Computed values

Ba4Pd3Ag (space group Pmm2, #25) / r2SCAN (remark: metallic, and in good metals electrons carry most of the heat) / bulk over shear modulus: 2.23 / longitudinal sound speed: 2.77 km/s / transverse sound speed: 1.47 km/s / mean sound speed: 1.64 km/s / Debye temperature: 154 K / minimum lattice thermal conductivity: 0.32 W/(m K)
LiPd7 (space group Fm-3m) / r2SCAN (remark: metallic, and in good metals electrons carry most of the heat) / bulk over shear modulus: 2.76 / longitudinal sound speed: 4.73 km/s / transverse sound speed: 2.34 km/s / mean sound speed: 2.62 km/s / Debye temperature: 320 K / minimum lattice thermal conductivity: 0.88 W/(m K)
Ca3CuIrO6 (space group C2/c) / r2SCAN / bulk over shear modulus: 2.26 / longitudinal sound speed: 5.69 km/s / transverse sound speed: 3.00 km/s / mean sound speed: 3.36 km/s / Debye temperature: 433 K / minimum lattice thermal conductivity: 1.2 W/(m K)
DyPt2Si2 (space group P4/nmm) / r2SCAN (remark: metallic, and in good metals electrons carry most of the heat) / bulk over shear modulus: 4.39 / longitudinal sound speed: 4.32 km/s / transverse sound speed: 1.80 km/s / mean sound speed: 2.04 km/s / Debye temperature: 236 K / minimum lattice thermal conductivity: 0.67 W/(m K)
CaTi2Pd9 (space group P4/mmm, #123) / r2SCAN (remark: metallic, and in good metals electrons carry most of the heat) / bulk over shear modulus: 2.37 / longitudinal sound speed: 4.98 km/s / transverse sound speed: 2.59 km/s / mean sound speed: 2.90 km/s / Debye temperature: 346 K / minimum lattice thermal conductivity: 0.91 W/(m K)
TiTa4S10 (space group R3m) / r²SCAN+rVV10 (remark: metallic, and in good metals electrons carry most of the heat) / bulk over shear modulus: 1.75 / longitudinal sound speed: 3.86 km/s / transverse sound speed: 2.20 km/s / mean sound speed: 2.45 km/s / Debye temperature: 270 K / minimum lattice thermal conductivity: 0.63 W/(m K); vs measured: Ti0.2Ta0.8S2 (alloy): Debye temperature = 161 K (single crystal, calorimetric, from T^3 term, counting one atom per mole, low-temperature heat capacity)
LaY2AlO (space group P4/mmm, #123) / r2SCAN (remark: metallic, and in good metals electrons carry most of the heat) / bulk over shear modulus: 1.76 / longitudinal sound speed: 5.17 km/s / transverse sound speed: 2.94 km/s / mean sound speed: 3.27 km/s / Debye temperature: 344 K / minimum lattice thermal conductivity: 0.77 W/(m K)
Sn2AsTe (space group P-3m1, #164) / r²SCAN+rVV10 (remark: metallic, and in good metals electrons carry most of the heat) / bulk over shear modulus: 3.22 / longitudinal sound speed: 3.44 km/s / transverse sound speed: 1.61 km/s / mean sound speed: 1.81 km/s / Debye temperature: 179 K / minimum lattice thermal conductivity: 0.41 W/(m K)
Hf3Ru4Ga (space group Pmmm, #47) / r2SCAN (remark: metallic, and in good metals electrons carry most of the heat) / bulk over shear modulus: 2.14 / longitudinal sound speed: 5.13 km/s / transverse sound speed: 2.75 km/s / mean sound speed: 3.07 km/s / Debye temperature: 363 K / minimum lattice thermal conductivity: 0.93 W/(m K)
Ca4RhGa3 (space group Pmm2, #25) / r2SCAN (remark: metallic, and in good metals electrons carry most of the heat) / bulk over shear modulus: 2.01 / longitudinal sound speed: 4.21 km/s / transverse sound speed: 2.30 km/s / mean sound speed: 2.57 km/s / Debye temperature: 261 K / minimum lattice thermal conductivity: 0.57 W/(m K)
C16H26Cl4N2O8Pt (space group P-1, #2) / r²SCAN+rVV10 / bulk over shear modulus: 2.50 / longitudinal sound speed: 3.60 km/s / transverse sound speed: 1.84 km/s / mean sound speed: 2.06 km/s / Debye temperature: 289 K / minimum lattice thermal conductivity: 0.90 W/(m K)
Mn2Fe3W(PO4)6 (space group R3, #146) / r²SCAN+U / bulk over shear modulus: 2.48 / longitudinal sound speed: 7.49 km/s / transverse sound speed: 3.83 km/s / mean sound speed: 4.29 km/s / Debye temperature: 551 K / minimum lattice thermal conductivity: 1.6 W/(m K)
ScCu3Ga2 (space group P63/mmc) / r2SCAN (remark: metallic, and in good metals electrons carry most of the heat) / bulk over shear modulus: 2.15 / longitudinal sound speed: 5.16 km/s / transverse sound speed: 2.76 km/s / mean sound speed: 3.09 km/s / Debye temperature: 378 K / minimum lattice thermal conductivity: 1.0 W/(m K)
PuOsB4 (space group Cmmm) / r2SCAN (remark: metallic, and in good metals electrons carry most of the heat) / bulk over shear modulus: 1.21 / longitudinal sound speed: 6.33 km/s / transverse sound speed: 3.97 km/s / mean sound speed: 4.37 km/s / Debye temperature: 598 K / minimum lattice thermal conductivity: 1.7 W/(m K)
VSnSb (space group Fddd) / r2SCAN (remark: metallic, and in good metals electrons carry most of the heat) / bulk over shear modulus: 0.98 / longitudinal sound speed: 4.64 km/s / transverse sound speed: 3.05 km/s / mean sound speed: 3.34 km/s / Debye temperature: 364 K / minimum lattice thermal conductivity: 0.80 W/(m K)
BaCoAl6 (space group P4/mmm) / r2SCAN (remark: metallic, and in good metals electrons carry most of the heat) / bulk over shear modulus: 1.55 / longitudinal sound speed: 6.04 km/s / transverse sound speed: 3.56 km/s / mean sound speed: 3.94 km/s / Debye temperature: 434 K / minimum lattice thermal conductivity: 1.0 W/(m K)
GdPd2Ge (space group Pnma) / r2SCAN (remark: metallic, and in good metals electrons carry most of the heat) / bulk over shear modulus: 3.01 / longitudinal sound speed: 4.23 km/s / transverse sound speed: 2.03 km/s / mean sound speed: 2.28 km/s / Debye temperature: 257 K / minimum lattice thermal conductivity: 0.66 W/(m K)
NpPS4 (space group I41/acd, #142) / r2SCAN / bulk over shear modulus: 1.95 / longitudinal sound speed: 3.81 km/s / transverse sound speed: 2.10 km/s / mean sound speed: 2.34 km/s / Debye temperature: 241 K / minimum lattice thermal conductivity: 0.53 W/(m K)
TaNi12Ge3 (space group P4/mmm, #123) / r2SCAN (remark: metallic, and in good metals electrons carry most of the heat) / bulk over shear modulus: 2.16 / longitudinal sound speed: 5.91 km/s / transverse sound speed: 3.16 km/s / mean sound speed: 3.53 km/s / Debye temperature: 469 K / minimum lattice thermal conductivity: 1.4 W/(m K)
Sm2O2Se (space group P-3m1, #164) / r2SCAN / bulk over shear modulus: 1.84 / longitudinal sound speed: 5.17 km/s / transverse sound speed: 2.90 km/s / mean sound speed: 3.23 km/s / Debye temperature: 363 K / minimum lattice thermal conductivity: 0.87 W/(m K)
La2Rh2Ga (space group C2/c) / r2SCAN (remark: metallic, and in good metals electrons carry most of the heat) / bulk over shear modulus: 4.89 / longitudinal sound speed: 3.71 km/s / transverse sound speed: 1.49 km/s / mean sound speed: 1.68 km/s / Debye temperature: 179 K / minimum lattice thermal conductivity: 0.47 W/(m K)
CsAs3O8 (space group C2/c) / r2SCAN / bulk over shear modulus: 2.26 / longitudinal sound speed: 4.84 km/s / transverse sound speed: 2.55 km/s / mean sound speed: 2.85 km/s / Debye temperature: 346 K / minimum lattice thermal conductivity: 0.92 W/(m K)
ScCr2B2 (space group I4/mmm, #139) / r2SCAN (remark: metallic, and in good metals electrons carry most of the heat) / bulk over shear modulus: 2.24 / longitudinal sound speed: 8.22 km/s / transverse sound speed: 4.35 km/s / mean sound speed: 4.86 km/s / Debye temperature: 658 K / minimum lattice thermal conductivity: 1.9 W/(m K)
Ta2MoTe6 (space group C2/m, #12) / r²SCAN+rVV10 (remark: metallic, and in good metals electrons carry most of the heat) / bulk over shear modulus: 1.67 / longitudinal sound speed: 2.83 km/s / transverse sound speed: 1.63 km/s / mean sound speed: 1.81 km/s / Debye temperature: 180 K / minimum lattice thermal conductivity: 0.38 W/(m K)
KAuO2 (space group Pmmm, #47) / r2SCAN / bulk over shear modulus: 2.25 / longitudinal sound speed: 3.59 km/s / transverse sound speed: 1.90 km/s / mean sound speed: 2.12 km/s / Debye temperature: 251 K / minimum lattice thermal conductivity: 0.65 W/(m K)
Nb5Ga3B (space group P63/mcm, #193) / r2SCAN (remark: metallic, and in good metals electrons carry most of the heat) / bulk over shear modulus: 1.45 / longitudinal sound speed: 6.61 km/s / transverse sound speed: 3.96 km/s / mean sound speed: 4.38 km/s / Debye temperature: 522 K / minimum lattice thermal conductivity: 1.3 W/(m K)
LaRu2P (space group Cmcm) / r2SCAN (remark: metallic, and in good metals electrons carry most of the heat) / bulk over shear modulus: 2.34 / longitudinal sound speed: 5.17 km/s / transverse sound speed: 2.70 km/s / mean sound speed: 3.02 km/s / Debye temperature: 341 K / minimum lattice thermal conductivity: 0.85 W/(m K)
MgNiSi (space group Pnma) / r2SCAN (remark: metallic, and in good metals electrons carry most of the heat) / bulk over shear modulus: 1.93 / longitudinal sound speed: 6.74 km/s / transverse sound speed: 3.73 km/s / mean sound speed: 4.16 km/s / Debye temperature: 513 K / minimum lattice thermal conductivity: 1.4 W/(m K)
KSb2O4(PO4) (space group C2/c, #15) / r2SCAN / bulk over shear modulus: 1.58 / longitudinal sound speed: 5.93 km/s / transverse sound speed: 3.47 km/s / mean sound speed: 3.85 km/s / Debye temperature: 479 K / minimum lattice thermal conductivity: 1.2 W/(m K)
Au2GaAl6 (space group Immm, #71) / r2SCAN (remark: metallic, and in good metals electrons carry most of the heat) / bulk over shear modulus: 2.01 / longitudinal sound speed: 5.19 km/s / transverse sound speed: 2.84 km/s / mean sound speed: 3.16 km/s / Debye temperature: 359 K / minimum lattice thermal conductivity: 0.88 W/(m K)
Ti2CoIr2CuIn2 (space group P-4m2, #115) / r2SCAN (remark: metallic, and in good metals electrons carry most of the heat) / bulk over shear modulus: 3.20 / longitudinal sound speed: 4.77 km/s / transverse sound speed: 2.24 km/s / mean sound speed: 2.52 km/s / Debye temperature: 302 K / minimum lattice thermal conductivity: 0.84 W/(m K)
ZrTi2V (space group P4/mmm) / r2SCAN (remark: metallic, and in good metals electrons carry most of the heat) / bulk over shear modulus: 2.18 / longitudinal sound speed: 5.63 km/s / transverse sound speed: 3.00 km/s / mean sound speed: 3.35 km/s / Debye temperature: 379 K / minimum lattice thermal conductivity: 0.93 W/(m K)